Simulation summary

compound  space group  system  functional  remark  net magnetization [μB per atom]
Cs2RbMnO4 (cesium rubidium manganese oxide)  Imm2  (100) surface plane, 12.5 Å slab  r²SCAN+rVV10  -  0.25
Fe2Ir intermetallic  C2/m  -  DFT (PBEsol)  doubtful: it relaxed to a cell whose proportions differ from the given one's by over 8%  1.52
Sc4Pd2Ag intermetallic  -  (0001)-oriented film, ~15 Å thick, indexed on the ordered crystal's axes, outermost Sc replaced by Er  r2SCAN meta-GGA  -  0.40
Fe2PdNi intermetallic  I4/mmm  (100) surface plane, 5.4 Å slab  rMS-RPBEl  -  1.80
CaFePC  P4/nmm  -  HSE06 hybrid DFT  -  0.31
CaV3O8 (calcium vanadium oxide)  C2/m  -  HSE06 hybrid DFT  -  0.08
EuTiO3Cl  C2/m  -  DFT (PBEsol)  -  1.00
InCrO3 (indium chromium oxide)  R-3  (0001) surface plane, 9.4 Å slab  HISS  -  0.60
SrFe2O6 (strontium iron oxide)  P-31m  -  DFT (PBEsol)  not the ground state  0.67
Ir3Co intermetallic  P-6m2  (11-20) surface plane, 4.0 Å slab  HSE06 hybrid DFT  -  0.86
Co2CrS4 (cobalt chromium sulfide)  P-42m  -  DFT-LDA  -  0.00
FeIr2Pt intermetallic  -  (100)-oriented film, ca. 8 Å thick, outermost iron exchanged for cobalt  r2SCAN meta-GGA  -  0.82
ScHfCo2 intermetallic  P4/mmm  (110) surface plane, 8.8 Å slab  HSE06 hybrid DFT  -  0.31
Ni4CuAg2 intermetallic  Cmcm  -  r²SCAN+rVV10  -  0.37
SrFe2NAs(100) surface  Cmcm  7.7 Å slab  DFT (PBEsol)  -  0.31
Mg6MnGa2 intermetallic  P-62m  (10-10) surface plane, 13.9 Å slab  DFT-LDA  not the ground state  0.37
NdCrO4  I41/amd  (110) surface, 5.1 Å film  HSE06 hybrid DFT  -  0.67
CrNi3S4  P-43m  -  OFR2  -  0.16
PdNi4 intermetallic  -  (100)-oriented film, ~7 Å slab cut parallel to {211} of the cubic parent structure, with Pt occupying the outermost Ni sites  N12  -  0.47
Ni4Zn intermetallic  R-3m  (10-11) surface plane, 6.5 Å slab  HISS  doubtful: the cells may be in different spin or electronic states, so their differences needn't come from the stated change  0.71
MnIr5 intermetallic  Cmmm  (010) surface plane, 17.0 Å slab  DFT (PBEsol)  -  0.30
ordered MnCl0.5I2.5  Amm2  -  HSE06 hybrid DFT  -  1.00
Nb3TaCo4Si4  Pmm2  -  HISS  -  0.63
TaCo4Ga3 intermetallic  I4/mmm  (100) surface plane, 10.2 Å slab  DFT (PBEsol)  -  0.04
Ir2NiO6 (iridium nickel oxide)  P42/mnm  (001) surface plane, 13.9 Å slab  HISS  -  0.37
V2Ni3 intermetallic  Cmcm  (110) surface plane, 8.3 Å slab  DFT (PBEsol)  -  0.23
NaRuF6  C2  -  HSE06 hybrid DFT  -  0.38
VSe2 (vanadium selenide)  R3m  2D slab, 3L  r²SCAN+D3(BJ)  -  0.33
IrNiO4  P2/c  -  DFT-LDA  -  0.03
Ag2Cu2TeO6  -  (010)-oriented film, thickness t ≈ 9 Å (ordered-cell indices)  HSE06 hybrid DFT  not the ground state  0.18
NiAgCu3  R3m  -  r²SCAN+rVV10  -  0.08
SrVCoP2 (strontium vanadium cobalt phosphide)  I-4m2  (100) surface plane, 5.7 Å slab  r2SCAN meta-GGA  -  0.41